Within r²SCAN+rVV10, BaIn$_{2}$Sb (P4mm) is found to have an ε$_{2}$^inter(0.5 eV) of 0.00, an ε$_{2}$^inter(0.75 eV) of 0.46, an ε$_{2}$^inter(1 eV) of 8.5, an ε$_{2}$^inter(1.25 eV) of 18, an ε$_{2}$^inter(1.5 eV) of 18 and an ε$_{2}$^inter(2 eV) of 16.
Ni$_{21}$SnB$_{20}$ (Pm-3m) was studied in DFT-r2SCAN, where its ε$_{2}$^inter(0.5 eV) equals 59, its ε$_{2}$^inter(0.75 eV) equals 28, its ε$_{2}$^inter(1 eV) equals 37, its ε$_{2}$^inter(1.25 eV) equals 36, its ε$_{2}$^inter(1.5 eV) equals 29 and its ε$_{2}$^inter(2 eV) equals 13.
Within DFT-r2SCAN, Hf$_{5}$Ge$_{4}$ (P6$_{3}$/mcm) is found to have an ε$_{2}$^inter(3 eV) of 14 and an ε$_{2}$^inter(5 eV) of 12.
ThPd (Pnma) was studied in DFT-r2SCAN, where its ε$_{2}$^inter(3 eV) equals 10 and its ε$_{2}$^inter(5 eV) equals 10.
Within r²SCAN+rVV10, La$_{6}$AsSe$_{5}$ (C2/m) is found to have an ε$_{2}$^inter(3 eV) of 3.2 and an ε$_{2}$^inter(5 eV) of 6.8.
Y3ScP4 (P2/c) was studied in DFT-r2SCAN, where its ε$_{2}$^inter(3 eV) equals 9.7 and its ε$_{2}$^inter(5 eV) equals 8.2.
Within DFT-r2SCAN, BaAg$_{2}$Ga (P6$_{3}$/mmc) is found to have an ε$_{2}$^inter(0.5 eV) of 41, an ε$_{2}$^inter(0.75 eV) of 38, an ε$_{2}$^inter(1 eV) of 22, an ε$_{2}$^inter(1.25 eV) of 15, an ε$_{2}$^inter(1.5 eV) of 11 and an ε$_{2}$^inter(2 eV) of 11.
Sc$_{3}$Au$_{2}$Al$_{4}$ (C2/m) was studied in DFT-r2SCAN, where its ε$_{2}$^inter(0.5 eV) equals 78, its ε$_{2}$^inter(0.75 eV) equals 49, its ε$_{2}$^inter(1 eV) equals 29, its ε$_{2}$^inter(1.25 eV) equals 27, its ε$_{2}$^inter(1.5 eV) equals 22 and its ε$_{2}$^inter(2 eV) equals 15.
Ca$_{2}$MgGa$_{4}$Al$_{3}$ (P-4m2) was studied in DFT-r2SCAN, where its ε$_{2}$^inter(3 eV) equals 26 and its ε$_{2}$^inter(5 eV) equals 5.1.
Within DFT-r2SCAN, IrCu$_{2}$ (P-3m1) is found to have an ε$_{2}$^inter(3 eV) of 13 and an ε$_{2}$^inter(5 eV) of 5.9.
Within DFT-r2SCAN, SrNi$_{2}$B$_{2}$ (Cmcm) is found to have an ε$_{2}$^inter(0.5 eV) of 42, an ε$_{2}$^inter(0.75 eV) of 15, an ε$_{2}$^inter(1 eV) of 8.4, an ε$_{2}$^inter(1.25 eV) of 5.8, an ε$_{2}$^inter(1.5 eV) of 5.9 and an ε$_{2}$^inter(2 eV) of 11.
Within r²SCAN+rVV10, strontium subnitride (P-3m1) is found to have an ε$_{2}$^inter(0.5 eV) of 0.00, an ε$_{2}$^inter(0.75 eV) of 0.00, an ε$_{2}$^inter(1 eV) of 0.00, an ε$_{2}$^inter(1.25 eV) of 0.00, an ε$_{2}$^inter(1.5 eV) of 0.60 and an ε$_{2}$^inter(2 eV) of 3.5.
ThMn$_{2}$Ge$_{2}$ (I4/mmm) was studied in DFT-r2SCAN, where its ε$_{2}$^inter(3 eV) equals 14 and its ε$_{2}$^inter(5 eV) equals 11.
Ba$_{2}$AlGe$_{3}$ (Pmm2) was studied in DFT-r2SCAN, where its ε$_{2}$^inter(0.5 eV) equals 42, its ε$_{2}$^inter(0.75 eV) equals 35, its ε$_{2}$^inter(1 eV) equals 15, its ε$_{2}$^inter(1.25 eV) equals 13, its ε$_{2}$^inter(1.5 eV) equals 8.4 and its ε$_{2}$^inter(2 eV) equals 10.
La$_{4}$BiSe$_{2}$S (Imma) was studied in r²SCAN+rVV10, where its ε$_{2}$^inter(0.5 eV) equals 42, its ε$_{2}$^inter(0.75 eV) equals 18, its ε$_{2}$^inter(1 eV) equals 8.2, its ε$_{2}$^inter(1.25 eV) equals 5.1, its ε$_{2}$^inter(1.5 eV) equals 3.7 and its ε$_{2}$^inter(2 eV) equals 3.4.
Zr$_{6}$Pb$_{2}$O (P4/mnc) was studied in DFT-r2SCAN, where its ε$_{2}$^inter(3 eV) equals 15 and its ε$_{2}$^inter(5 eV) equals 13.
Within DFT-r2SCAN, Ir$_{2}$ZnIn (Fm-3m) is found to have an ε$_{2}$^inter(0.5 eV) of 20, an ε$_{2}$^inter(0.75 eV) of 14, an ε$_{2}$^inter(1 eV) of 11, an ε$_{2}$^inter(1.25 eV) of 11, an ε$_{2}$^inter(1.5 eV) of 14 and an ε$_{2}$^inter(2 eV) of 15.
Hf4AuSi4 (C2/m) was studied in DFT-r2SCAN, where its ε$_{2}$^inter(0.5 eV) equals 28, its ε$_{2}$^inter(0.75 eV) equals 34, its ε$_{2}$^inter(1 eV) equals 35, its ε$_{2}$^inter(1.25 eV) equals 32, its ε$_{2}$^inter(1.5 eV) equals 25 and its ε$_{2}$^inter(2 eV) equals 19.
HfPt$_{6}$Al (P4/mmm) was studied in DFT-r2SCAN, where its ε$_{2}$^inter(3 eV) equals 24 and its ε$_{2}$^inter(5 eV) equals 10.
Within DFT-r2SCAN, CaMgGa (P-62m) is found to have an ε$_{2}$^inter(0.5 eV) of 37, an ε$_{2}$^inter(0.75 eV) of 24, an ε$_{2}$^inter(1 eV) of 17, an ε$_{2}$^inter(1.25 eV) of 26, an ε$_{2}$^inter(1.5 eV) of 32 and an ε$_{2}$^inter(2 eV) of 20.
Within DFT-r2SCAN, Hf2RhPd5 (Pbam) is found to have an ε$_{2}$^inter(0.5 eV) of 15, an ε$_{2}$^inter(0.75 eV) of 5.8, an ε$_{2}$^inter(1 eV) of 4.2, an ε$_{2}$^inter(1.25 eV) of 8.0, an ε$_{2}$^inter(1.5 eV) of 11 and an ε$_{2}$^inter(2 eV) of 28.
Ti$_{10}$Ga$_{3}$As$_{3}$ (P-62m) was studied in DFT-r2SCAN, where its ε$_{2}$^inter(0.5 eV) equals 47, its ε$_{2}$^inter(0.75 eV) equals 35, its ε$_{2}$^inter(1 eV) equals 31, its ε$_{2}$^inter(1.25 eV) equals 31, its ε$_{2}$^inter(1.5 eV) equals 31 and its ε$_{2}$^inter(2 eV) equals 23.
Within DFT-r2SCAN, CoNi3P2 (Ibam) is found to have an ε$_{2}$^inter(3 eV) of 12 and an ε$_{2}$^inter(5 eV) of 6.6.
Within DFT-r2SCAN, TaNbBeB (Amm2) is found to have an ε$_{2}$^inter(3 eV) of 15 and an ε$_{2}$^inter(5 eV) of 14.